We ran r2SCAN+rVV10 on a free-standing (101) film of 5 cation layers cut from tetragonal (P42/nmc) Hf0.5Zr0.5O2 (indexed on a 3.6 × 3.6 × 5.2 Å cell, Hf and Zr in alternate planes, with 1 × (O replaced by 2 F) on each face per 45 Å² cell) (remark: not checked against measurements; the k-mesh can miss a band edge) and found that its ionization energy of the surface with the higher vacuum level is 8.23 eV, its ionisation energy on the lower-vacuum-level side is 8.19 eV, its electron affinity E<sub>ea</sub> of the termination with the higher vacuum energy is 3.51 eV, its electron affinity χ at the face with the lower vacuum level is 3.47 eV and its computed E<sub>gap</sub> (counting any surface states) is 4.72 eV.